When an isolated pair of neutral Li and Zn atoms (lowest electronic state found, classical scattering by the repulsive part of the potential, by centre-of-mass energy) is calculated with scalar-relativistic ωB97M-V (remark: not checked against measurements), the momentum transfer cross-section σ_mt at a collision energy of 100 eV is 1.58 Å², the momentum transfer cross-section σ_mt at a collision energy of 300 eV is 0.793 Å², the momentum transfer cross-section σ_mt at a collision energy of 1000 eV is 0.315 Å² and the momentum transfer cross-section σ_mt at a collision energy of 3000 eV is 0.122 Å².
When the Mg–Cr pair (neutral atoms, isolated) (vs. E_cm, classical scattering on the repulsive part of V(r), lowest state found) is calculated with scalar-relativistic CCSD(T) (remark: not checked against measurements), the momentum transfer cross-section σ_mt at a collision energy of 100 eV is 3.02 Å², the momentum transfer cross-section σ_mt at a collision energy of 300 eV is 1.65 Å², the momentum transfer cross-section σ_mt at a collision energy of 1000 eV is 0.736 Å² and the momentum transfer cross-section σ_mt at a collision energy of 3000 eV is 0.334 Å².
We ran scalar-relativistic CCSD(T) on the As–Cd pair (neutral atoms, isolated) (vs. E_cm, classical scattering on the repulsive part of V(r), lowest state found) (remark: not checked against measurements) and found that its momentum transfer cross-section σ_mt at a collision energy of 100 eV is 4.53 Å² and its momentum transfer cross-section σ_mt at a collision energy of 300 eV is 2.93 Å².
When the Cd–Hf pair (neutral atoms, isolated) (vs. E_cm, classical scattering on the repulsive part of V(r), lowest state found) is calculated with scalar-relativistic PBE0 (remark: not checked against measurements), the momentum transfer cross-section σ_mt at a collision energy of 100 eV is 5.28 Å², the momentum transfer cross-section σ_mt at a collision energy of 300 eV is 3.39 Å², the momentum transfer cross-section σ_mt at a collision energy of 1000 eV is 1.98 Å² and the momentum transfer cross-section σ_mt at a collision energy of 3000 eV is 1.12 Å².
When an isolated pair of neutral Mg and Ir atoms (lowest electronic state found, classical scattering by the repulsive part of the potential, by centre-of-mass energy) is calculated with scalar-relativistic LDA (remark: not checked against measurements), the momentum transfer cross-section σ_mt at a collision energy of 100 eV is 3.70 Å², the momentum transfer cross-section σ_mt at a collision energy of 300 eV is 2.28 Å², the momentum transfer cross-section σ_mt at a collision energy of 1000 eV is 1.19 Å² and the momentum transfer cross-section σ_mt at a collision energy of 3000 eV is 0.598 Å².
When the Rb–I pair (neutral atoms, isolated) (vs. E_cm, classical scattering on the repulsive part of V(r), lowest state found) is calculated with scalar-relativistic r²SCAN (remark: not checked against measurements), the momentum transfer cross-section σ_mt at a collision energy of 100 eV is 5.89 Å², the momentum transfer cross-section σ_mt at a collision energy of 300 eV is 3.51 Å², the momentum transfer cross-section σ_mt at a collision energy of 1000 eV is 1.87 Å² and the momentum transfer cross-section σ_mt at a collision energy of 3000 eV is 0.982 Å².
When the Br–Rh pair (neutral atoms, isolated) (vs. E_cm, classical scattering on the repulsive part of V(r), lowest state found) is calculated with scalar-relativistic LDA (remark: not checked against measurements), the momentum transfer cross-section σ_mt at a collision energy of 100 eV is 4.44 Å², the momentum transfer cross-section σ_mt at a collision energy of 300 eV is 2.93 Å², the momentum transfer cross-section σ_mt at a collision energy of 1000 eV is 1.62 Å² and the momentum transfer cross-section σ_mt at a collision energy of 3000 eV is 0.849 Å².
When an isolated pair of neutral Li and Cs atoms (lowest electronic state found, classical scattering by the repulsive part of the potential, by centre-of-mass energy) is calculated with scalar-relativistic ωB97M-V (remark: not checked against measurements), the momentum transfer cross-section σ_mt at a collision energy of 100 eV is 2.57 Å², the momentum transfer cross-section σ_mt at a collision energy of 300 eV is 1.29 Å², the momentum transfer cross-section σ_mt at a collision energy of 1000 eV is 0.529 Å² and the momentum transfer cross-section σ_mt at a collision energy of 3000 eV is 0.208 Å².
We ran scalar-relativistic CCSD(T) on an isolated pair of neutral As and Sn atoms (lowest electronic state found, classical scattering by the repulsive part of the potential, by centre-of-mass energy) (remark: not checked against measurements) and found that its momentum transfer cross-section σ_mt at a collision energy of 100 eV is 4.64 Å² and its momentum transfer cross-section σ_mt at a collision energy of 300 eV is 2.98 Å².
We ran scalar-relativistic ωB97M-V on an isolated pair of neutral Na and Rb atoms (lowest electronic state found, classical scattering by the repulsive part of the potential, by centre-of-mass energy) (remark: not checked against measurements) and found that its momentum transfer cross-section σ_mt at a collision energy of 100 eV is 3.43 Å², its momentum transfer cross-section σ_mt at a collision energy of 300 eV is 1.88 Å², its momentum transfer cross-section σ_mt at a collision energy of 1000 eV is 0.925 Å² and its momentum transfer cross-section σ_mt at a collision energy of 3000 eV is 0.416 Å².
When the Ba–Lu pair (neutral atoms, isolated) (vs. E_cm, classical scattering on the repulsive part of V(r), lowest state found) is calculated with scalar-relativistic Hartree-Fock (remark: not checked against measurements), the momentum transfer cross-section σ_mt at a collision energy of 100 eV is 6.06 Å², the momentum transfer cross-section σ_mt at a collision energy of 300 eV is 3.78 Å², the momentum transfer cross-section σ_mt at a collision energy of 1000 eV is 2.12 Å² and the momentum transfer cross-section σ_mt at a collision energy of 3000 eV is 1.19 Å².
When the Mn–Pd pair (neutral atoms, isolated) (vs. E_cm, classical scattering on the repulsive part of V(r), lowest state found) is calculated with scalar-relativistic CCSD(T) (remark: not checked against measurements; less sure, as one determinant describes the pair poorly), the momentum transfer cross-section σ_mt at a collision energy of 100 eV is 3.86 Å², the momentum transfer cross-section σ_mt at a collision energy of 300 eV is 2.44 Å², the momentum transfer cross-section σ_mt at a collision energy of 1000 eV is 1.38 Å² and the momentum transfer cross-section σ_mt at a collision energy of 3000 eV is 0.736 Å².
When the Sb–Tl pair (neutral atoms, isolated) (vs. E_cm, classical scattering on the repulsive part of V(r), lowest state found) is calculated with scalar-relativistic CCSD(T) (remark: not checked against measurements), the momentum transfer cross-section σ_mt at a collision energy of 100 eV is 5.88 Å² and the momentum transfer cross-section σ_mt at a collision energy of 300 eV is 3.93 Å².
We ran scalar-relativistic CCSD(T) on the Br–I pair (neutral atoms, isolated) (vs. E_cm, classical scattering on the repulsive part of V(r), lowest state found) (remark: not checked against measurements) and found that its momentum transfer cross-section σ_mt at a collision energy of 100 eV is 5.35 Å² and its momentum transfer cross-section σ_mt at a collision energy of 300 eV is 3.31 Å².
We ran scalar-relativistic LDA on an isolated pair of neutral Mn and Ta atoms (lowest electronic state found, classical scattering by the repulsive part of the potential, by centre-of-mass energy) (remark: not checked against measurements) and found that its momentum transfer cross-section σ_mt at a collision energy of 100 eV is 3.72 Å², its momentum transfer cross-section σ_mt at a collision energy of 300 eV is 2.52 Å², its momentum transfer cross-section σ_mt at a collision energy of 1000 eV is 1.50 Å² and its momentum transfer cross-section σ_mt at a collision energy of 3000 eV is 0.830 Å².
When an isolated pair of neutral Se and Pt atoms (lowest electronic state found, classical scattering by the repulsive part of the potential, by centre-of-mass energy) is calculated with scalar-relativistic r²SCAN (remark: not checked against measurements), the momentum transfer cross-section σ_mt at a collision energy of 100 eV is 4.74 Å², the momentum transfer cross-section σ_mt at a collision energy of 300 eV is 3.16 Å², the momentum transfer cross-section σ_mt at a collision energy of 1000 eV is 1.80 Å² and the momentum transfer cross-section σ_mt at a collision energy of 3000 eV is 1.00 Å².